Computed values

[PBEsol+D3(BJ)] rhombohedral GaS (R-3m, #166), 2D sheet, 4 layers thick: VBM depth below vacuum = 5.7 eV [lab value: GaS (P63/mmc): ionisation energy = 6.5 eV]
[DFT (PBEsol)] rhombohedral NaSbSeTe (R3m, #160), neutral selenium on the antimony site (Se(Sb)), pure-element reservoirs, 28-atom supercell: defect formation enthalpy ΔHf = 1.7 eV
[DFT (PBEsol)] (11-20) trigonal CuCo2 surface (P-3m1, #164), 4.9 Å thick: surface energy = 2.5 J m⁻²
[DFT (PBEsol)] (11-20) hexagonal FeLiN surface (P6_3mc, #186), 4.4 Å thick (remark: doubtful): average nearest-neighbor distance ⟨dNN⟩ = 1.811 Å, vertical distance between the film's topmost and bottommost nuclei = 3.098 Å, closest atom–atom distance = 1.685 Å
[DFT (PBE)] orthorhombic Zr3HfO8 (Amm2, #38), neutral oxygen vacancy defect (Vac(O)) (site 1 of 6), 24-site supercell: maximum displacement of a host atom from its unrelaxed position = 0.096 Å
[DFT (PBEsol)] Al2PAs (Pmn21), (110) surface, 3.4 Å film: VBM depth below vacuum = 5.8 eV
[DFT (PBE)] orthorhombic NbTaO5 (Pmm2, #25), neutral tantalum on the niobium site (Ta(Nb)), pure-element reservoirs, 28-atom supercell: defect formation enthalpy ΔHf = -0.5 eV
[r2SCAN meta-GGA] Mg2AsI (P3m1), Au substituting for Mg (3-fold site), under -0.75% of biaxial strain in the (0001) plane (on the ordered crystal's own axes), 1 in 18: ΔE_sub = 2.0 eV
[r2SCAN meta-GGA] trigonal Al2GaSb3 (P3m1, #156), neutral aluminum vacancy defect (Vac(Al)) (site 3 of 4), 36-site supercell: average outward movement of the atoms coordinating the defect site = -0.266 Å, maximum displacement of a host atom from its unrelaxed position = 0.278 Å
[DFT (PBE)] triclinic ZrHf3Sr2Ba2O12 (P-1, #2): V/N = 14 Å³ per atom
[rVV10] triclinic InAl3Se4 (P1, #1): V/N = 27 Å³ per atom
[DFT (PBEsol)] cubic TiZrSrBaO6 (F-43m, #216): bulk modulus = 173 GPa
[WC] rhombohedral WSSe (R3m, #160), 2D sheet, 4 layers thick (remark: doubtful): VBM depth below vacuum = 3.6 eV
[MACE-MPA-0 (machine-learned potential)] rhombohedral Sn2CdZnO6 (R3, #146): V/N = 13 Å³ per atom
[DFT (PBE)] cubic CuZnY2 (Fm-3m, #225): density of electronic states g(E) within roughly 0.4 eV on either side of the Fermi level = 0.864 states/eV per atom, Drude plasma energy ħω_p averaged over directions = 3.927 eV, ρ0λ averaged over transport directions = 13.46 10⁻¹⁶ Ω m², E_mix (ref. YZn and YCu, both Pm-3m) = 13.34 meV/atom
[PET-MAD-S 1.6 (machine-learned potential)] monoclinic WNbSi4 (P2_1/m, #11): formation energy from the elements = -0.4 eV atom⁻¹
[SevenNet-l3i5 (machine-learned potential)] Pd2Ni3 (I4/mmm), (110) surface, 5.7 Å film: surface energy = 1.7 J m⁻²
[r2SCAN meta-GGA] (001) MoSi2-type CuHf2 surface (I4/mmm, #139), 11.2 Å thick (remark: doubtful: it includes the strain energy of another functional's geometry): surface energy = 2.8 J m⁻²
[r2SCAN meta-GGA] (100) tetragonal Pd2LaSb2 surface (P4/nmm, #129), 4.6 Å thick: surface energy = 0.7 J m⁻²
[PET-OMat-S (machine-learned potential)] GaAlPSb (P3m1): bulk modulus = 57 GPa
[DFT (PBEsol)] (100) tetragonal rutile SnO2 surface, 9.5 Å thick: VBM depth below vacuum = 8.1 eV [lab value: SnO2 (P42/mnm): ionisation energy = 7.9 eV]
[DFT (PBE)] cubic In4Sb3As (P-43m, #215), nitrogen replacing arsenic (N(As)), 1/4 substitution: calculated E_LUMO − E_HOMO = 0.000 eV
[PET-OMat-S (machine-learned potential)] monoclinic PtFeSi2 (P2_1, #4): formation energy from the elements = -0.4 eV atom⁻¹
[DFT (PBEsol)] PdPtTe2 (P-3m1), neutral N interstitial, 36-atom cell, from the pure elements (remark: doubtful): defect formation enthalpy ΔHf = 2.9 eV
[EAM (force field)] monoclinic Ni3Pt2PdCo3Fe3 (Pm, #6) (remark: doubtful: the cell and its end members may not have kept one structure): E_mix (ref. FeCoPtNi and FeCoPdNi, both Pm) = 4.721 meV/atom
[HSEsol] tetragonal Y2CsCAs (P4mm, #99): calculated largest eigenvalue gap in the neighborhood of the Fermi level = 1.184 eV, calculated E_LUMO − E_HOMO = 1.184 eV
[SevenNet-l3i5 (machine-learned potential)] (11-20) trigonal GaInSb2 surface (P3m1, #156), 4.5 Å thick: surface energy = 0.3 J m⁻²
[r2SCAN meta-GGA] (110) monoclinic AgAu5 surface (C2/m, #12), 8.2 Å thick: density of electronic states g(E) within roughly 0.2 eV on either side of the Fermi level = 0.287 states/eV per atom
[DFT (PBEsol)] monoclinic GeSiO4 (P2_1/c, #14), indium replacing silicon (In(Si)), with 25% indium: cell parameter a = 5.255 Å, unit cell dimension b = 4.395 Å, lattice parameter c = 5.269 Å, average distance from the dopant site to its 6 nearest neighbors = 2.060 Å, ΔV_atom/V_atom = 7.551 %
[DFT (PBEsol)] niningerite (MgS), (110) surface plane, 14.6 Å thick: surface energy = 1.0 J m⁻²
[DFT (PBE)] HfZrO4 (Cmmm), (010) surface, 10.4 Å film: conduction band minimum below the vacuum level = 4.2 eV
[HSE06@PBE] orthorhombic InBF4 (Pnma, #62), neutral fluorine vacancy defect (Vac(F)) (site 1 of 3), 24-site supercell: calculated largest eigenvalue gap in the neighborhood of the Fermi level = 2.253 eV, calculated E_LUMO − E_HOMO = 1.618 eV, net spin magnetization integrated over the cell = 1 μB, largest local spin magnetic moment μ_spin = 0.104 μB